Calculated properties

r2SCAN meta-GGA gives the tetragonal Ti-Co-Zn compound Ti2CoZn (110) surface (P4/mmm, tetragonal) (slab thickness = 4.2 Å) an average distance from each atom to its closest neighbor of 2.416 Å, a separation of the film's two opposite outermost atomic planes of 2.184 Å and a separation of the closest pair of atoms of 2.322 Å.

HSE06 hybrid DFT gives the (110) facet of monoclinic MgMnF4 (magnesium manganese fluoride) (C2/c, monoclinic) (slab thickness = 9.2 Å) an average distance from each atom to its closest neighbor of 1.996 Å, a separation of the film's two opposite outermost atomic planes of 8.329 Å and a separation of the closest pair of atoms of 1.966 Å.

r2SCAN meta-GGA gives the tetragonal Cu2MgSiSe4 (100) surface (I-42m, tetragonal) (slab thickness = 11.3 Å) an average distance from each atom to its closest neighbor of 2.316 Å, a separation of the film's two opposite outermost atomic planes of 11.55 Å and a separation of the closest pair of atoms of 2.205 Å.

DFT (PBEsol) gives a (001) film of TaNb2 (about 10 Å thick, with Hf for the outermost Nb) an average distance from each atom to its closest neighbor of 2.834 Å, a thickness between the outermost atoms of 8.269 Å and a distance from a substituent to the closest unsubstituted atom of the slab of 2.860 Å.

HSE06 hybrid DFT predicts that the (11-20) facet of rhombohedral BaSrTe2 (barium strontium telluride) (R3m, rhombohedral) (slab thickness = 11.7 Å) has an average distance from each atom to its closest neighbor of 3.272 Å, a separation of the film's two opposite outermost atomic planes of 9.529 Å and a separation of the closest pair of atoms of 3.175 Å.

r2SCAN meta-GGA gives the (010) surface of Pb6S2SeTe3 (C2/m) (13.2 Å film) an average distance from each atom to its closest neighbor of 2.875 Å, a separation of the film's two opposite outermost atomic planes of 11.59 Å and a separation of the closest pair of atoms of 2.775 Å.

r2SCAN meta-GGA predicts that the tetragonal Sc-Rh-Pt-Sn compound ScRhPtSn (100) surface (I-4m2, tetragonal) (slab thickness = 6.3 Å) has an average distance from each atom to its closest neighbor of 2.703 Å, a separation of the film's two opposite outermost atomic planes of 4.747 Å and a separation of the closest pair of atoms of 2.612 Å.

r2SCAN+D3(BJ) predicts that a sheet of Ta5Se2 (I4/mmm) (1 layer) has an average distance from each atom to its closest neighbor of 2.758 Å, a thickness between the outermost atoms of 8.923 Å and an a of 3.354 Å.

DFT (PBEsol) predicts that the (10-10) surface of Sc2Co3Al (P63/mmc) (13.0 Å film) has an average distance from each atom to its closest neighbor of 2.462 Å, a separation of the film's two opposite outermost atomic planes of 11.63 Å and a separation of the closest pair of atoms of 2.233 Å.

DFT (PBEsol) gives the tetragonal Tb-Ti-Ga compound TbTi2Ga4 (101) surface (I4/mmm, tetragonal) (slab thickness = 8.4 Å) an average distance from each atom to its closest neighbor of 2.632 Å, a separation of the film's two opposite outermost atomic planes of 6.519 Å and a separation of the closest pair of atoms of 2.543 Å.

DFT (PBEsol) gives a (10-10) slab of Pd-Au-Cu-Sn compound Pd2AuCuSn4 (~11 Å thick, outermost Sn replaced by In) an average distance from each atom to its closest neighbor of 2.660 Å, a thickness between the outermost atoms of 9.255 Å and a distance from a substituent to the closest unsubstituted atom of the slab of 2.627 Å.

r2SCAN meta-GGA gives the tetragonal Ti-Nb-Mo-Zn compound TiNbMoZn (110) surface (P4mm, tetragonal) (slab thickness = 4.6 Å) an average distance from each atom to its closest neighbor of 2.565 Å, a separation of the film's two opposite outermost atomic planes of 2.441 Å and a separation of the closest pair of atoms of 2.509 Å.

HSE06 hybrid DFT gives the monoclinic Sc4GeO8 (100) surface (C2/m, monoclinic) (slab thickness = 5.0 Å) an average distance from each atom to its closest neighbor of 1.942 Å, a separation of the film's two opposite outermost atomic planes of 4.537 Å and a separation of the closest pair of atoms of 1.897 Å.

r2SCAN meta-GGA predicts that the tetragonal Mn-Co-Al compound MnCo4Al5 (101) surface (P4/mmm, tetragonal) (slab thickness = 11.1 Å) (remark: doubtful) has an average distance from each atom to its closest neighbor of 2.443 Å, a separation of the film's two opposite outermost atomic planes of 10.65 Å and a separation of the closest pair of atoms of 2.355 Å.

r2SCAN meta-GGA gives the ThCr2Si2-type Ru2BaAs2 (101) surface (slab thickness = 3.9 Å) an average distance from each atom to its closest neighbor of 2.589 Å, a separation of the film's two opposite outermost atomic planes of 2.849 Å and a separation of the closest pair of atoms of 2.345 Å.

DFT (PBEsol) gives the tetragonal Fe-Pd-Ni compound FePd2Ni5 (100) surface (I4/mmm, tetragonal) (slab thickness = 5.5 Å) an average distance from each atom to its closest neighbor of 2.425 Å, a separation of the film's two opposite outermost atomic planes of 3.919 Å and a separation of the closest pair of atoms of 2.352 Å.

DFT (PBEsol) predicts that a (001) film of Co2Ag2Cu (about 11 Å thick (on the ordered crystal's own axes), with In for the outermost Ag) has an average distance from each atom to its closest neighbor of 2.490 Å, a thickness between the outermost atoms of 10.13 Å and a distance from a substituent to the closest unsubstituted atom of the slab of 2.715 Å.

DFT (PBEsol) predicts that the tetragonal Co-Pt compound CoPt8 (100) surface (I4/mmm, tetragonal) (slab thickness = 4.1 Å) has an average distance from each atom to its closest neighbor of 2.619 Å, a separation of the film's two opposite outermost atomic planes of 2.590 Å and a separation of the closest pair of atoms of 2.574 Å.

DFT (PBEsol) gives a (110) slab of Ta-Ni-Ga compound TaNiGa (~12 Å thick, outermost Ga replaced by In) an average distance from each atom to its closest neighbor of 2.486 Å, a thickness between the outermost atoms of 11.13 Å and a distance from a substituent to the closest unsubstituted atom of the slab of 2.590 Å.

r2SCAN meta-GGA predicts that the tetragonal Ba-Ca compound Ba8Ca (101) surface (I4/mmm, tetragonal) (slab thickness = 11.2 Å) has an average distance from each atom to its closest neighbor of 4.264 Å, a separation of the film's two opposite outermost atomic planes of 9.751 Å and a separation of the closest pair of atoms of 4.139 Å.

r2SCAN meta-GGA gives the tetragonal Sc-Ag-In compound Sc3AgIn2 (110) surface (P4/mmm, tetragonal) (slab thickness = 7.1 Å) an average distance from each atom to its closest neighbor of 2.982 Å, a separation of the film's two opposite outermost atomic planes of 5.002 Å and a separation of the closest pair of atoms of 2.773 Å.

DFT (PBEsol) predicts that a (100) slab of SrPdAuAs2 (strontium palladium gold arsenide) (ca. 9 Å thick, in the ordered crystal's own setting, outermost Au sites occupied by Ag) has an average distance from each atom to its closest neighbor of 2.645 Å, a thickness between the outermost atoms of 6.869 Å and a distance from a substituent to the closest unsubstituted atom of the slab of 2.598 Å.

HSE06 hybrid DFT gives the rhombohedral Ge4S2SeTe (11-20) surface (R3m, rhombohedral) (slab thickness = 5.9 Å) an average distance from each atom to its closest neighbor of 2.406 Å, a separation of the film's two opposite outermost atomic planes of 4.185 Å and a separation of the closest pair of atoms of 2.180 Å.

r2SCAN meta-GGA predicts that the orthorhombic Cu-Al compound CuAl5 (110) surface (Pmmm, orthorhombic) (slab thickness = 11.2 Å) has an average distance from each atom to its closest neighbor of 2.704 Å, a separation of the film's two opposite outermost atomic planes of 9.284 Å and a separation of the closest pair of atoms of 2.608 Å.

r2SCAN meta-GGA predicts that the (001) surface of NbMoSi (Pnma) (4.0 Å film) has an average distance from each atom to its closest neighbor of 2.551 Å, a separation of the film's two opposite outermost atomic planes of 2.470 Å and a separation of the closest pair of atoms of 2.506 Å.

r2SCAN meta-GGA predicts that the (001) surface of Ni2Cu (C2/c) (4.0 Å film) has an average distance from each atom to its closest neighbor of 2.420 Å, a separation of the film's two opposite outermost atomic planes of 2.145 Å and a separation of the closest pair of atoms of 2.400 Å.

r2SCAN meta-GGA predicts that the (10-11) facet of hexagonal Yb5Si3 (ytterbium silicide) (P63/mcm, hexagonal) (slab thickness = 7.1 Å) (remark: doubtful: the cell's symmetry or starting geometry may have kept it from a lower structure) has an average distance from each atom to its closest neighbor of 2.888 Å, a separation of the film's two opposite outermost atomic planes of 6.472 Å and a separation of the closest pair of atoms of 2.789 Å.

r2SCAN meta-GGA predicts that the hexagonal Yb-Zn-Pb compound YbZnPb (10-10) surface (P63mc, hexagonal) (slab thickness = 8.1 Å) has an average distance from each atom to its closest neighbor of 2.912 Å, a separation of the film's two opposite outermost atomic planes of 7.172 Å and a separation of the closest pair of atoms of 2.794 Å.

DFT (PBEsol) predicts that a (110) film of ScPtSn (about 9 Å thick, with Ni for the outermost Pt) has an average distance from each atom to its closest neighbor of 2.552 Å, a thickness between the outermost atoms of 6.420 Å and a distance from a substituent to the closest unsubstituted atom of the slab of 2.477 Å.

r2SCAN meta-GGA gives the (100) facet of tetragonal LaZnNiGe2 (lanthanum zinc nickel germanide) (I-4m2, tetragonal) (slab thickness = 8.3 Å) an average distance from each atom to its closest neighbor of 2.538 Å, a separation of the film's two opposite outermost atomic planes of 6.976 Å and a separation of the closest pair of atoms of 2.366 Å.

r2SCAN+D3(BJ) predicts that a nanosheet of 2H-TaS2 (4-layer-thick film) has an average distance from each atom to its closest neighbor of 2.467 Å, a thickness between the outermost atoms of 21.56 Å and an avg. interlayer spacing of 6.151 Å.

DFT (PBEsol) predicts that a (11-20) slab of Sc2AsSe (approx. thickness: 10 Å, orientation: {110} (parent cubic basis), substitution: Lu for outermost Sc) has an average distance from each atom to its closest neighbor of 2.670 Å, a thickness between the outermost atoms of 8.056 Å and a distance from a substituent to the closest unsubstituted atom of the slab of 2.634 Å.